We ran r2SCAN on ScNiRuIn (Pmmm) and found that its shear modulus G is 72.8 GPa, its Young's modulus E is 188 GPa, its Poisson ratio is 0.29, its density ρ is 8.47 g/cm^3, its bulk modulus B is 151 GPa and its universal elastic anisotropy index is 0.28.

We ran r2SCAN on PtCu2Zn3 (#164) and found that its Drude plasma frequency is 7.74 eV, its root mean square (RMS) electron velocity on the Fermi surface is 10.4 ×10⁵ m/s, its resistivity–mean free path product (ρλ) is 8.82 ×10⁻¹⁶ Ω m², its lowest Drude plasma frequency is 7.45 eV, its largest principal value of ωp is 7.88 eV and its electrical resistivity times electron mean free path (ρ·λ) for transport along the best axis is 8.50 ×10⁻¹⁶ Ω m².

We ran r²SCAN+rVV10 shifted to the HSE06 gap on ordered CaTe0.5Se0.5 (#123) and found that its calculated absorption onset relative to the band gap is 0.80 eV, its direct absorption edge (α = 10 μm⁻¹) is 3.67 eV, its direct optical absorption coefficient α at λ = 589 nm is 0.00 per μm and its ideal PCE at 0.5 μm absorber thickness (direct transitions only) is 5.0 %.

When V2Ru3Ge (#65) is calculated with r2SCAN, the single-crystal elastic constant C44 is 129 GPa, the single-crystal elastic constant C55 is 135 GPa and the single-crystal elastic constant C66 is 112 GPa.

We ran HSE06 on Zn2V3O8 (#2) and found that its calculated minimum direct energy gap is 2.63 eV.

When Hf2FePtBi2 (#122) is calculated with r2SCAN, the bulk modulus is 135 GPa.

We ran r²SCAN+rVV10 on CH6N6O (#14) and found that its N 2p orbital occupancy per atom is 3.5 and its nitrogen 2p band centre (filled states only, valence band top at zero) is -5.24 eV.

We ran r2SCAN on ordered La2AgGa0.5Al0.5 (#166) and found that its Ga 4s orbital occupancy per atom is 1.2, its Ga 4s-band center vs. EF (occupied states) is -5.81 eV, its Ga 4p orbital occupancy per atom is 2.3, its Ga 4p-band center vs. EF (occupied states) is -1.15 eV, its Al 3p orbital occupancy per atom is 2.3 and its Al 3p-band center vs. EF (occupied states) is -1.18 eV.